{"formula": "NiCa2", "sg": "P-1", "xc": "HSE12s+SOC", "D(E) averaged from about 0.4 eV below to about 0.4 eV above EF [states/eV per atom]": 0.572}
{"formula": "InTi6Sb2", "sg": "P-62m", "case": "Bi incorporated on the Sb sublattice (BiSb), dopant: Bi, 25%", "xc": "r2SCAN", "D(E) averaged from about 0.4 eV below to about 0.4 eV above EF [states/eV per atom]": 0.720}
{"formula": "PdTe2", "sg": "P-3m1", "case": "N substituting for Te, 1 in 18", "xc": "PBEsol", "D(E) averaged from about 0.4 eV below to about 0.4 eV above EF [states/eV per atom]": 0.478}
{"formula": "Hf3Ge2", "sg": "P4/mbm", "case": "Sr incorporated on the Hf sublattice (SrHf) (4-fold site), 1 of 18 replaced", "xc": "r2SCAN+SOC", "D(E) averaged from about 0.4 eV below to about 0.4 eV above EF [states/eV per atom]": 0.577}
{"formula": "Al5Ag4Ni", "sg": "Pm", "case": "Si incorporated on the Al sublattice (SiAl) (site 1 of 5), 1 of 20 replaced", "xc": "PBEsol", "D(E) averaged from about 0.4 eV below to about 0.4 eV above EF [states/eV per atom]": 0.286}
{"formula": "SnRh2Ti", "sg": "I4/mmm", "xc": "r2SCAN+SOC", "remark": "doubtful: the average over energy may be far from the value at the Fermi level itself, and can even change the other way", "D(E) averaged from about 0.4 eV below to about 0.4 eV above EF [states/eV per atom]": 0.537}
{"formula": "Al3Ag8", "sg": "C2/m", "case": "neutral vacancy on the Ag sublattice (VAg) (site 2 of 4), calculated in a cell of 33 atoms", "xc": "MS1", "D(E) averaged from about 0.4 eV below to about 0.4 eV above EF [states/eV per atom]": 0.271}
{"formula": "L21 AlCo2Mn", "xc": "r2SCAN", "D(E) averaged from about 0.4 eV below to about 0.4 eV above EF [states/eV per atom]": 0.751, "spin polarisation in the vicinity of the Fermi level [%]": 24.49, "largest on-site spin moment [μB]": 2.917}
{"formula": "TiNb2SiGe5", "sg": "C2", "xc": "HSE03", "D(E) averaged from about 0.4 eV below to about 0.4 eV above EF [states/eV per atom]": 0.262, "ΔH_mix relative to TiNb2Ge6 (C222) and TiNb2Si6 (C222) [meV atom⁻¹]": 10.27}
{"formula": "Ir3UB2", "sg": "P6/mmm", "xc": "v2-sregTM", "D(E) averaged from about 0.4 eV below to about 0.4 eV above EF [states/eV per atom]": 0.746, "spin polarisation in the vicinity of the Fermi level [%]": 50.53, "largest on-site spin moment [μB]": 2.104}
{"formula": "tetragonal Mo5Si3", "sg": "I4/mcm", "case": "Ge substituting for Si (next to 8 Mo and 2 Si), 1 in 18", "xc": "LDA", "D(E) averaged from about 0.4 eV below to about 0.4 eV above EF [states/eV per atom]": 0.651}
{"formula": "cubic FeBaO3", "case": "Cs incorporated on the Ba sublattice (CsBa), 1 of 8 replaced", "xc": "r2SCAN", "remark": "doubtful", "D(E) averaged from about 0.4 eV below to about 0.4 eV above EF [states/eV per atom]": 0.209, "spin polarisation in the vicinity of the Fermi level [%]": 18.66}
{"formula": "TaTi2", "sg": "P2_1/m", "case": "Hf incorporated on the Ti sublattice (HfTi) (site 1 of 8), 1 of 32 replaced", "xc": "r2SCAN", "D(E) averaged from about 0.4 eV below to about 0.4 eV above EF [states/eV per atom]": 1.311}
{"formula": "Sn3TaSSe7", "sg": "P3m1", "case": "Y incorporated on the Ta sublattice (YTa), 1 of 4 replaced", "xc": "rVV10", "D(E) averaged from about 0.4 eV below to about 0.4 eV above EF [states/eV per atom]": 0.201}
{"formula": "Ni12Zr", "sg": "C2/m", "case": "Au incorporated on the Ni sublattice (AuNi) (12-fold site), 1 of 24 replaced", "xc": "r2SCAN", "D(E) averaged from about 0.4 eV below to about 0.4 eV above EF [states/eV per atom]": 1.173, "spin polarisation in the vicinity of the Fermi level [%]": -62.34, "net spin magnetic moment per cell [μB]": 11.51, "largest on-site spin moment [μB]": 0.658}
{"formula": "Zr4Nb2C3N3", "sg": "C2/m", "xc": "vdW-DF3-opt1", "D(E) averaged from about 0.4 eV below to about 0.4 eV above EF [states/eV per atom]": 0.268}
{"formula": "VFe4Al3", "sg": "P4/mmm", "xc": "PBEsol", "D(E) averaged from about 0.4 eV below to about 0.4 eV above EF [states/eV per atom]": 0.822, "spin polarisation in the vicinity of the Fermi level [%]": -42.27, "largest on-site spin moment [μB]": 0.728}
{"formula": "ZnRu2YLa", "sg": "Imm2", "case": "neutral vacancy on the Y sublattice (VY), calculated in a cell of 30 atoms", "xc": "HSE06", "D(E) averaged from about 0.4 eV below to about 0.4 eV above EF [states/eV per atom]": 0.470}
{"formula": "In2S (indium(I) sulfide)", "sg": "R-3m", "case": "neutral In self-interstitial (In_i), calculated in a cell of 24 atoms", "xc": "HSE06", "D(E) averaged from about 0.4 eV below to about 0.4 eV above EF [states/eV per atom]": 0.268}
{"formula": "AlLa2SrO", "sg": "P4/mmm", "case": "neutral vacancy on the La sublattice (VLa), calculated in a cell of 30 atoms", "xc": "WC", "D(E) averaged from about 0.4 eV below to about 0.4 eV above EF [states/eV per atom]": 0.621}
{"formula": "Pd3Te8", "sg": "R-3", "case": "Sn incorporated on the Pd sublattice (SnPd), 1 of 9 replaced", "xc": "OFR2", "D(E) averaged from about 0.4 eV below to about 0.4 eV above EF [states/eV per atom]": 0.560}
{"formula": "NiCu3Al2", "sg": "C2/m", "xc": "r2SCAN", "D(E) averaged from about 0.4 eV below to about 0.4 eV above EF [states/eV per atom]": 0.540}
{"formula": "KCuF3", "sg": "Pm-3m", "case": "Li substituting for Cu, 1 in 7", "xc": "r2SCAN", "D(E) averaged from about 0.4 eV below to about 0.4 eV above EF [states/eV per atom]": 0.317}
{"formula": "Ti3Zn3N", "sg": "Fd-3m", "case": "In substituting for Zn (6-fold site), 1 in 12", "xc": "HSE12s", "D(E) averaged from about 0.4 eV below to about 0.4 eV above EF [states/eV per atom]": 0.512}